DFT results

According to r²SCAN+rVV10, orthorhombic K2SnTe3 (Cmce) has a density-of-states mass of conduction electrons of 0.60 m0, an effective density of states at the conduction band edge at 300 K of 1.2e+19 per cm³, a gap to the next-higher conduction band of 0.41 eV, an effective mass of holes of 1.5 m0, a hole DOS mass mdh of 4.3 m0 and a 300 K effective density of valence-band states NV of 2.2e+20 per cm³.
According to r²SCAN+rVV10, orthorhombic C10H10Br2CdN2S2 (Fdd2) has a density-of-states mass of conduction electrons of 4.6 m0, an effective density of states at the conduction band edge at 300 K of 2.5e+20 per cm³, a gap to the next-higher conduction band of 0.00 eV, an effective mass of holes of 3.1 m0, a hole DOS mass mdh of 5.3 m0 and a 300 K effective density of valence-band states NV of 3e+20 per cm³.
At the DFT-r2SCAN level, cubic Ra2ScNbO6 (Fm-3m) shows a density-of-states mass of conduction electrons of 5.6 m0, an effective density of states at the conduction band edge at 300 K of 3.4e+20 per cm³, a gap to the next-higher conduction band of 0.00 eV, an effective mass of holes of 2.4 m0, a hole DOS mass mdh of 11 m0 and a 300 K effective density of valence-band states NV of 8.7e+20 per cm³.
At the r²SCAN+rVV10 level, tetragonal HgGaAlSe4 (I-4) shows a density-of-states mass of conduction electrons of 0.18 m0, an effective density of states at the conduction band edge at 300 K of 2e+18 per cm³, a gap to the next-higher conduction band of 1.24 eV, an effective mass of holes of 1.1 m0, a hole DOS mass mdh of 2.6 m0 and a 300 K effective density of valence-band states NV of 1e+20 per cm³.
At the r²SCAN+U level, tetragonal NaTl2TiF6 (I4/mmm) shows a density-of-states mass of conduction electrons of 0.35 m0, an effective density of states at the conduction band edge at 300 K of 5.3e+18 per cm³, a separation between the lowest conduction band and the next one of the same spin of 0.24 eV, an energy separation to the opposite-spin conduction band minimum of 0.08 eV, an effective mass of holes of 21 m0 and a hole DOS mass mdh of 14 m0.
According to DFT-r2SCAN, Cd4Te3O11(TeO3) (P-1) has a density-of-states mass of conduction electrons of 0.93 m0, an effective density of states at the conduction band edge at 300 K of 2.2e+19 per cm³, a gap to the next-higher conduction band of 0.73 eV, an effective mass of holes of 5.5 m0, a hole DOS mass mdh of 5.7 m0 and a 300 K effective density of valence-band states NV of 3.5e+20 per cm³.
According to r²SCAN+rVV10, KPbAs (P63mc) has a density-of-states mass of conduction electrons of 0.27 m0, an effective density of states at the conduction band edge at 300 K of 3.6e+18 per cm³, a gap to the next-higher conduction band of 0.28 eV, an effective mass of holes of 0.44 m0, a hole DOS mass mdh of 1.5 m0 and a 300 K effective density of valence-band states NV of 4.5e+19 per cm³.
At the r²SCAN+U level, triclinic MnCr2Ti3(PO4)6 (P1) shows a density-of-states mass of conduction electrons of 13 m0, an effective density of states at the conduction band edge at 300 K of 1.2e+21 per cm³, a separation between the lowest conduction band and the next one of the same spin of 0.01 eV, an effective mass of holes of 13 m0, a hole DOS mass mdh of 9.5 m0 and a 300 K effective density of valence-band states NV of 7.3e+20 per cm³.
At the DFT-r2SCAN level, tetragonal V4Rh5As5 (I-4) shows a density-of-states mass of conduction electrons of 1.8 m0, an effective density of states at the conduction band edge at 300 K of 6.3e+19 per cm³, a gap to the next-higher conduction band of 0.29 eV, an effective mass of holes of 2.0 m0, a hole DOS mass mdh of 4.9 m0 and a 300 K effective density of valence-band states NV of 2.8e+20 per cm³.
At the DFT-r2SCAN level, BaTiV2O8 (P-3m1) shows a density-of-states mass of conduction electrons of 2.3 m0, an effective density of states at the conduction band edge at 300 K of 8.8e+19 per cm³, a gap to the next-higher conduction band of 0.00 eV, an effective mass of holes of 2.2 m0, a hole DOS mass mdh of 4.0 m0 and a 300 K effective density of valence-band states NV of 2e+20 per cm³.
At the r²SCAN+rVV10 level, trigonal SrAg2TeSe (P3m1) shows a density-of-states mass of conduction electrons of 0.15 m0, an effective density of states at the conduction band edge at 300 K of 1.4e+18 per cm³, a gap to the next-higher conduction band of 1.76 eV, an effective mass of holes of 0.56 m0, a hole DOS mass mdh of 1.0 m0 and a 300 K effective density of valence-band states NV of 2.7e+19 per cm³.
According to r²SCAN+rVV10, orthorhombic BaMgSe2 (Pnma) has a density-of-states mass of conduction electrons of 0.48 m0, an effective density of states at the conduction band edge at 300 K of 8.2e+18 per cm³, a gap to the next-higher conduction band of 0.33 eV, an effective mass of holes of 0.63 m0, a hole DOS mass mdh of 1.8 m0 and a 300 K effective density of valence-band states NV of 5.9e+19 per cm³.
According to r²SCAN+rVV10, monoclinic C5H2Br2S3 (P2_1/c) has a density-of-states mass of conduction electrons of 2.2 m0, an effective density of states at the conduction band edge at 300 K of 8.1e+19 per cm³, a gap to the next-higher conduction band of 0.11 eV, an effective mass of holes of 6.9 m0, a hole DOS mass mdh of 9.2 m0 and a 300 K effective density of valence-band states NV of 7.1e+20 per cm³.
According to r²SCAN+rVV10, LiCaBi (Pnma) has a density-of-states mass of conduction electrons of 1.3 m0, an effective density of states at the conduction band edge at 300 K of 3.9e+19 per cm³, a gap to the next-higher conduction band of 0.00 eV, an effective mass of holes of 0.24 m0, a hole DOS mass mdh of 0.31 m0 and a 300 K effective density of valence-band states NV of 4.3e+18 per cm³.
At the r²SCAN+U level, tetragonal NiTiMoO6 (P4_2nm) shows a density-of-states mass of conduction electrons of 3.0 m0, an effective density of states at the conduction band edge at 300 K of 1.3e+20 per cm³, a separation between the lowest conduction band and the next one of the same spin of 0.03 eV, an effective mass of holes of 2.3 m0, a hole DOS mass mdh of 2.1 m0 and a 300 K effective density of valence-band states NV of 7.9e+19 per cm³.
At the DFT-r2SCAN level, monoclinic SrYF5 (C2/c) shows a density-of-states mass of conduction electrons of 1.2 m0, an effective density of states at the conduction band edge at 300 K of 3.1e+19 per cm³, a gap to the next-higher conduction band of 0.25 eV, an effective mass of holes of 4.3 m0, a hole DOS mass mdh of 3.9 m0 and a 300 K effective density of valence-band states NV of 2e+20 per cm³.
According to r²SCAN+rVV10, tetradymite (Bi2Te2S) has a density-of-states mass of conduction electrons of 0.13 m0, an effective density of states at the conduction band edge at 300 K of 1.1e+18 per cm³, a gap to the next-higher conduction band of 0.71 eV, an effective mass of holes of 0.28 m0, a hole DOS mass mdh of 0.25 m0 and a 300 K effective density of valence-band states NV of 3.2e+18 per cm³.
At the r²SCAN+rVV10 level, trigonal Rb2CuRhBr6 (P-3m1) shows a density-of-states mass of conduction electrons of 2.3 m0, an effective density of states at the conduction band edge at 300 K of 9e+19 per cm³, a gap to the next-higher conduction band of 0.42 eV, an effective mass of holes of 9.0 m0, a hole DOS mass mdh of 22 m0 and a 300 K effective density of valence-band states NV of 2.6e+21 per cm³.
According to DFT-r2SCAN, tetragonal BeZnSn2As4 (I-42m) has a density-of-states mass of conduction electrons of 0.22 m0, an effective density of states at the conduction band edge at 300 K of 2.7e+18 per cm³, a gap to the next-higher conduction band of 1.78 eV, an effective mass of holes of 0.31 m0, a hole DOS mass mdh of 0.67 m0 and a 300 K effective density of valence-band states NV of 1.4e+19 per cm³.
According to DFT-r2SCAN, monoclinic Ho2CuB4O10 (P2_1/c) has a density-of-states mass of conduction electrons of 10 m0, an effective density of states at the conduction band edge at 300 K of 8.4e+20 per cm³, a separation between the lowest conduction band and the next one of the same spin of 0.00 eV, an energy separation to the opposite-spin conduction band minimum of 3.59 eV, an effective mass of holes of 35 m0 and a hole DOS mass mdh of 13 m0.
According to DFT-r2SCAN, CuZn2SeO6 (C2/c) has a density-of-states mass of conduction electrons of 0.34 m0, an effective density of states at the conduction band edge at 300 K of 4.9e+18 per cm³, a separation between the lowest conduction band and the next one of the same spin of 0.34 eV, an effective mass of holes of 40 m0, a hole DOS mass mdh of 17 m0 and a 300 K effective density of valence-band states NV of 1.8e+21 per cm³.
At the r²SCAN+U level, rhombohedral GaMoF6 (R-3) shows a density-of-states mass of conduction electrons of 2.0 m0, an effective density of states at the conduction band edge at 300 K of 7e+19 per cm³, a separation between the lowest conduction band and the next one of the same spin of 0.98 eV, an energy separation to the opposite-spin conduction band minimum of 0.30 eV, an effective mass of holes of 21 m0 and a hole DOS mass mdh of 18 m0.
According to r²SCAN+rVV10, C10H16N6O6 (P21/c) has a density-of-states mass of conduction electrons of 14 m0, an effective density of states at the conduction band edge at 300 K of 1.4e+21 per cm³, a gap to the next-higher conduction band of 0.00 eV, a hole DOS mass mdh of 31 m0, a 300 K effective density of valence-band states NV of 4.3e+21 per cm³ and an energy separation between the two highest valence bands of 0.00 eV.
According to r²SCAN+rVV10, triclinic Li2AgPuCl8 (P-1) has a density-of-states mass of conduction electrons of 7.6 m0, an effective density of states at the conduction band edge at 300 K of 5.3e+20 per cm³, a separation between the lowest conduction band and the next one of the same spin of 0.21 eV, an effective mass of holes of 2.5 m0, a hole DOS mass mdh of 4.9 m0 and a 300 K effective density of valence-band states NV of 2.7e+20 per cm³.